DFT-HSE06 gives La2Zr2O5Te2 in I4/mmm (P = 6 GPa) a computed Eg^dir of 1.501 eV. WC gives double antiperovskite Na6OSI2 a computed Eg^dir of 2.233 eV. evGW0@PBEsol predicts that CdHgZn2Te4 in P3m1 has a computed Eg^dir of 0.962 eV. DFT-HSE06 gives In3Al3NP5 in P3m1 (P = 1.5 GPa) a computed Eg^dir of 0.337 eV. DFT-r2SCAN gives ordered Cd0.5Zn0.5SiSb0.5P1.5 in P1 (P = 6 GPa) a computed Eg^dir of 1.129 eV. PBEsol+D3(BJ) predicts that Ba2BeN2 in I4/mmm (uniaxial [100] strain of +0.75%) has a computed Eg^dir of 0.687 eV. DFT-r2SCAN predicts that Mg3Zn3S5Se in P3m1 has a computed Eg^dir of 2.528 eV. GW (G0W0@r2SCAN) predicts that Hg2Mg4SeTe5 in P3m1 (-0.8% uniaxial strain along [11-20]) has a computed Eg^dir of 0.771 eV. DFT-PBEsol predicts that ordered Rb0.5K1.5NaP in P3m1 has a computed Eg^dir of 0.380 eV. HISS predicts that RbYIn2Br6 in R3 has a computed Eg^dir of 4.110 eV. HSE12 gives Sr2PdLiN in P4/mmm (remark: doubtful) a computed Eg^dir of 0.957 eV. rSCAN predicts that Ba2CaGeTe4 in P2/m has a computed Eg^dir of 1.944 eV.